The reaction Ge2H6(g) → GeH3* + GeH3* (dissociative adsorption; GeH3 goes to the Ge atom and GeH3 to the Si atom) at the two atoms of one dimer (bare Ge and bare Si) on otherwise H-covered Ge(001)-2×1 (2.56 nm² cell) was studied in r2SCAN+rVV10 (remark: other bonds change too; the product isn't quite the equation's), where its ZPE correction to the reaction energy, separated reactants → product equals -0.03 eV.
The reaction O-H* + O-Hf(NEtMe)3* → (O)2Hf(NEtMe)2* + HNEtMe (later ligand exchange; following O-H* + Hf(NEtMe)4 → O-Hf(NEtMe)3* + HNEtMe; the grafted Hf is bonded to two O and one OH of the surface) on hydroxylated HfO2 (monoclinic) (001), 7.6 bridging OH/nm^2 (1.06 nm² cell) was studied in transition-state theory on RPBE//r2SCAN+rVV10 (remark: r2SCAN+rVV10 missed its lab check on barriers), where its log10 of k in 1/s for the activated step at a temperature of 100 °C equals 10.2, its log10 of k in 1/s for the activated step at a temperature of 200 °C equals 10.8, its log10 of k in 1/s for the activated step at a temperature of 300 °C equals 11.1 and its log10 of k in 1/s for the activated step at a temperature of 400 °C equals 11.4.
Within r2SCAN-D4//ωB97X-D3(BJ), the gas-phase dissociation SnMeBr2 → SnBr2 + CH3 (remark: not checked against measurements) is found to have a D_0 of 0.95 eV.
Within PBEsol (partly with r2SCAN force constants) + T-matrix and Boltzmann transport, a Pt-for-Al substitution in wurtzite AlN in P63mc (charge -3, Pt relaxed off the site, no free-carrier scattering, 1e20 defects/cm³) (remark: the same calculation in r2SCAN missed its lab check on dopants that give free carriers; the defect's scattering is probably a little low) is found to have a phonon thermal conductivity normal to the c-axis at 300 K of 66.3 W m-1 K-1 and a κph(300 K) along c of 75.9 W m-1 K-1.
the reaction InClBr2(g) → InBr2(g) + Cl(g) was studied in PBE0-D3(BJ)//ωB97X-D3(BJ) (remark: not checked against measurements), where its D_0 equals 3.56 eV.
gaseous HfCl4(py) (name: tetrachloro(pyridine)hafnium) was studied in binary-encounter-Bethe (BEB) theory on Hartree-Fock orbitals with an ωB97M-V threshold (remark: not checked against measurements; Hartree-Fock's electronic state may differ from DFT's), where its total electron-impact ionization cross section at the peak equals 26.5 Å² and its electron energy at the ionization cross section maximum equals 74 eV.
Within vdW-DF2, atomic O adsorbed on bare θ-TaN(0001), ending in Ta (coverage 1.12 per nm²) (remark: the surface is metastable, as it has a lower form) is found to have a shortest O(adsorbate)-Ta(surface) bond length of 2.09 Å.
the gas-phase oxygen transfer Ir(acac)(CO)2 + N2O → IrO(acac)(CO)2 + N2 (acac: acetylacetonate) was studied in r2SCAN-D4//ωB97X-D3(BJ) (remark: the same calculation in ωB97M-V missed its lab check on activation energies), where its enthalpy of the singlet transition state for step 2 of 2 relative to the separated reactants at 298 K equals 157.0 kJ mol⁻¹.
Within ωB97M-V/SMD//B3LYP-D4, Si–Si bond oxidation by H2O2 in the presence of HCl in water (SiH(SiH3)2-SiH3 cluster model of Si) (3 further explicit waters, etchant at 1 mol/L, its parts already together, one-step oxidation) (remark: this method missed its lab check) is found to have a Gibbs free energy of the reactant complex relative to the separated reactants at 25 °C of 32.5 kJ mol⁻¹, a Gibbs energy of the transition state relative to the separated reactants (2 Si-O bonds form, Si-Si breaks, O-O breaks and H transfer, 25 °C) of 142.9 kJ/mol and a G(product complex) − G(separated reactants) at 25 °C of -458.6 kJ mol⁻¹.
Within r2SCAN on HSE06 geometries, the complex formed by the F interstitial and substitutional C in diamond cubic Si in Fd-3m (charge 0, spin 1/2, about Cs symmetry, nucleus: Si with 1 F at 1.75 Å and 3 Si at 2.33 Å, 3.54 Å from the atom with the most spin) (remark: this charge is never the stable one; probably depends on the cell's size) is found to have a net spin within the atom's Voronoi cell of 0.009 electrons.
Within LAK on r2SCAN geometries, a Zn atom (bonded to 4 O at 1.97 to 2.05 Å) in amorphous oxide with a metal composition of In:Ga:Zn = 3:1:1 (defect-free, quenched sample 3) (remark: such values missed their lab check; a learned potential made the glass) is found to have a ⁶⁷Zn quadrupolar coupling constant C_Q of -10.0 MHz.
Within r²SCAN, B-for-Si substitution at the Ru(0001)/Si-terminated CoSi2(111) CSL interface (substituting for Si 0.5 Å from the interface plane, one solute atom per 0.86 nm², matched at 7:13 surface cells, rotated by 5.2°, Ru strained by 2% and 2%) (remark: not checked against measurements; an idealized interface, with no sites tried inside the Ru) is found to have a segregation energy E_seg (zero: solute substituting in bulk CoSi2, negative: bound) of -0.91 eV.
Within PBEsol + a Boltzmann size-effect model, CrB-type NbB in Cmcm (averaged over orientations, single crystal with fully diffuse surfaces) (remark: not checked against measurements; its bulk resistivity comes from a calculation that missed its lab check) is found to have a line resistivity at 295 K (5 nm CD, aspect ratio 1) of 37.4 micro-ohm cm, a line resistivity at 295 K (10 nm CD, aspect ratio 1) of 23.3 micro-ohm cm, a line resistivity at 295 K (20 nm CD, aspect ratio 1) of 16.0 micro-ohm cm and a line resistivity at 295 K (50 nm CD, aspect ratio 1) of 11.6 micro-ohm cm.
Within HISS, interstitial H near the interface of amorphous HfO2 on amorphous InGaZnO4 (1.9 Å into the amorphous InGaZnO4 from interface 1, bonded to 1 O at charge +1, bonded to 1 O at charge -1) (remark: one site in one model; one charge is only metastable; the glass itself may hold the carrier; the H stays a proton, with its electrons on the stack's own atoms; a charge may be bound only by the small cell; the same calculation in HSE06 missed its lab check) is found to have an E(0/-1) − EV, with EV of amorphous InGaZnO4 of 3.58 eV.
Within transition-state theory on optB88-vdW//r2SCAN+rVV10, the reaction MoCp2H2 → MoH(C5H5)2* + H* (MoCp2H2 = bis(cyclopentadienyl)dihydridomolybdenum) at a full inhibitor layer of aniline (bound by aniline → C6H6N* + ½ H2; 2.0 per nm²), less one molecule per cell, on bare W(110) (1.48 nm² cell, gas at 10 Pa) (remark: not checked against measurements; an unconfirmed saddle; assumes that the H is carried off; with estimated vibrations) is found to have a log10 of the site-normalized net reaction rate in s⁻¹ at 150 °C, with competing channels neglected of 4.2, a log10 of the site-normalized net reaction rate in s⁻¹ at 250 °C, with competing channels neglected of 4.2 and a log10 of the site-normalized net reaction rate in s⁻¹ at 350 °C, with competing channels neglected of 4.1.
Within B2GP-PLYP-D3(BJ)//ωB97X-D3(BJ), non-resonant production of the Se⁺/Br⁻ ion pair by electron impact on gaseous SeBr (remark: not checked against measurements) is found to have a thermochemical onset at 0 K of 8.64 eV.
anti-aligned bilayer HfSe2 under interlayer sliding (initial stacking AbC AcB, final stacking AbC BaC) (under a vertical pressure of 4 GPa, sites lettered from the bottom, anions in capitals) was studied in r2SCAN+rVV10 (remark: not checked against measurements), where its 2D stiffness coefficient C11 of a single layer equals 78.9 N/m and its 2D stiffness coefficient C12 of a single layer equals 14.5 N/m.
the aqueous cleavage of the Ga-O bond of Ga(OH)2(H2O)-OZn(OH)(H2O)2 (a cluster model of an oxide of In, Ga, Zn or Sn, such as IGZO or ITO) by oxalic acid (3 further explicit waters, etchant at 1 mol/L, a path on which the metal first binds the new group) was studied in r2SCAN-D4/SMD//B3LYP-D4 (remark: this method missed its lab check; rough, as its top isn't a saddle; the metal has fewer neighbors than in many solids, so may react far more easily than its film; the metal may hold too few waters; ωB97M-V's barriers on metals are below measured ones; forms with a further bridge, which can be much lower, were left out), where its activation free energy at 25 °C (largest rise from the reactants or any earlier minimum) equals 43.3 kJ mol⁻¹ and its log10(k_Eyring/s⁻¹) per bond at 25 °C with 1 mol/L etchant equals 5.2.
A Fe-for-Sn substitution in tetragonal rutile SnO2 (charge 0, spin 2, about D2h symmetry, nucleus: O with 3 Sn at 2.05 to 2.07 Å, 4.69 Å from the atom with the most spin, mean of 2 alike) was studied in HSE06, where its integrated p spin density inside the atomic PAW sphere equals 0.006 electrons.
Within HSE06-D3(BJ)//r2SCAN+rVV10, the reaction InMe3 → InMe2* + Me* (InMe3 = trimethylindium) on amorphous Al2O3 with 7.2 OH per nm² (1.11 nm² cell) (remark: r2SCAN+rVV10 missed its lab check on barriers; one patch of a glass that a learned potential made; the slab has a lower form) is found to have an apparent barrier (transition state vs. separated reactants) of -0.93 eV.
Within PBEsol ΔSCF on r2SCAN geometries, an O atom (bonded to 4 Hf at 2.06 to 2.81 Å; 4.6 Å into the monoclinic HfO2(010) from the electrode's outer plane) in a stack of TiN(001)/monoclinic HfO2(010)/TiN(001) capacitor with excess oxygen (7.5 atoms/nm²) (remark: atoms' shifts narrowly missed their lab check; one small model of the interface; the shift's zero is unsure by a few tenths of an eV) is found to have a core-level shift (CLS) of O 1s from its mean binding energy in (010)-oriented monoclinic HfO2 between 3 and 5.5 Å from the metal of -0.03 eV, an initial-state contribution to the O 1s core-level shift relative to the mean line position 3 to 5.5 Å from the metal in monoclinic HfO2(010) of -0.01 eV and a core-hole screening contribution to the O 1s binding-energy shift, referenced to the mean line in monoclinic HfO2(010) between 3 and 5.5 Å from the metal of -0.02 eV.
Within optB88-vdW//rev-vdW-DF2, the step c-[CH(SiH)CHCHCHCH](ad) → c-[CH(Si)CHCHCHCH](ad) + H(ad) on the Si-terminated (011) facet of PtSi (b < a < c) (remark: not checked against measurements) is found to have a reaction energy for separately adsorbed reactants and products of -0.14 eV.
A C atom (bonded to H, 2 C and Mg; one of 6 alike) of intact adsorbed MgCp2 on amorphous Si3N4 with NH2 and NH surface densities of 4.3 and 4.3 nm⁻², respectively (coverage 0.86 per nm²) was studied in PBEsol ΔSCF on r2SCAN+rVV10 geometries (remark: its lab check passed, but had no case like this; one small patch, and a learned potential made the glass; the surface is metastable, as it has a lower form; partly dissociated, with a bond stretched by over 18%), where its C 1s core ionization energy (relative to the vacuum level of the surface with no adsorbate, calibrated using one experimental peak) equals 287.71 eV.
Within harmonic transition-state theory on rev-vdW-DF2, AlCl2F* → AlClF* + Cl* on Al/Ir-terminated IrAl(110) (remark: this method missed its lab check on barriers) is found to have a log10 of the forward rate constant in s⁻¹ at 200 °C of 8.9, a log10 of the forward rate constant in s⁻¹ at 300 °C of 9.6, a log10 of the forward rate constant in s⁻¹ at 400 °C of 10.0, a lg(k_rev/s⁻¹) at 300 °C, site-normalised, unit coverages of 9.3 and a log10 of the reactive sticking coefficient at 300 °C of 0.0.
Within LAK on r2SCAN geometries, an In atom (bonded to 6 O; 2.98 Å from the defect) at interstitial H (charge -1; as a hydroxyl; nearest metals Ga at 2.4 Å, Zn at 2.5 Å, Ga at 2.8 Å, Ga at 2.9 Å and In at 3.0 Å) in amorphous oxide with a metal composition of In:Ga:Zn = 4:2:3 (remark: such values missed their lab check, which had only other elements; a learned potential made the glass; it may ionize in a larger cell; metals trap two of the electrons, and in HSE06 such forms are almost never as stable as charge +1; includes a lasting rearrangement of the glass) is found to have a ¹¹⁵In nuclear quadrupole coupling constant (C_Q) of -178 MHz.
the decomposition of surface-bound AlH2I to surface-bound AlH2 and iodine adatom on Mo(110) was studied in harmonic transition-state theory on r2SCAN+rVV10//rev-vdW-DF2 (remark: the same calculation in rev-vdW-DF2 missed its lab check on barriers; a bond is so stretched that an adsorbate may be little more than its pieces), where its log10 of the forward rate constant in s⁻¹ at 200 °C equals 11.9, its log10 of the forward rate constant in s⁻¹ at 300 °C equals 12.0 and its log10 of the forward rate constant in s⁻¹ at 400 °C equals 12.0.
the reaction H2* → 2 H* on Co/Si-terminated CoSi2(110) was studied in optB88-vdW//rev-vdW-DF2 (remark: not checked against measurements), where its reaction energy for separately adsorbed reactants and products equals -0.09 eV.
the gas-phase dissociative ionization e⁻ + TeI4 → TeI3⁺ + I + 2 e⁻ was studied in CCSD(T)//ωB97X-D3(BJ) (remark: not checked against measurements), where its thermochemical onset at 0 K equals 8.20 eV.
Within PW6B95-D3(BJ) on a saddle from the learned potential OrbMol-v2, the gas-phase oxidative addition Ru(cymene) + SiH4 → RuH(cymene)(SiH3) (cymene: p-cymene) (remark: not checked against measurements; DFT didn't confirm this saddle) is found to have a singlet TS electronic energy with respect to the isolated reactants of 33.9 kJ mol⁻¹.
Silicon replacing iridium at the intrinsic stacking fault on the (111) plane in Ir in Fm-3m was studied in RPBE on r2SCAN geometries (remark: not checked against measurements), where its segregation energy at the site closest to the fault plane (negative = bound) equals -0.233 eV.
Y on Sc's site in L12 Al3Sc in Pm-3m was studied in GGA-PBEsol (remark: not checked against measurements), where its relaxation volume equals 7.8 Å³, its rate of change of formation energy with (001) in-plane biaxial tensile strain equals -69 meV/% and its dE_f/dε (uniaxial stress ∥ [100], tensile ε > 0) equals -29 meV/%.
A Zn atom (neighbours O at 1.91, 1.98, 2.01 and 2.09 Å; nearest metal Zn at 3.11 Å; 2.3 Å from the defect) at an O vacancy (charge +2; the missing O was bonded to 2 In and 1 Zn; nearest metals In at 2.0 Å, In at 2.1 Å, Zn at 2.3 Å, Ga at 3.1 Å and Zn at 3.2 Å) in low-density non-crystalline InGaZnO4 (mass density 5.24 g/cm³) was studied in HSE06 on r2SCAN geometries (remark: such values missed their lab check; a learned potential made the glass; includes a lasting rearrangement of the glass), where its ⁶⁷Zn quadrupolar coupling constant C_Q equals 19.8 MHz and its ηQ equals 0.59.